DFT results

* HgCoPu2O8 (space group Cmmm): r²SCAN+U closest Pu–O contact distance 1.85 Å, closest Co–O contact distance 1.94 Å, closest Hg–O contact distance 2.04 Å
* C16H13BrOS (space group Cc): r²SCAN+rVV10 closest C–H contact distance 1.08 Å, closest C–O contact distance 1.23 Å, shortest C–C distance 1.35 Å, closest C–S contact distance 1.75 Å, closest C–Br contact distance 1.90 Å
* Rb2MgTlSb2 (space group Ibam): r²SCAN+rVV10 closest Mg–Sb contact distance 2.93 Å, closest Tl–Sb contact distance 3.15 Å, closest Rb–Tl contact distance 3.75 Å
* PrCoSi (space group P4/nmm): r²SCAN closest Co–Si contact distance 2.33 Å, closest Pr–Co contact distance 3.00 Å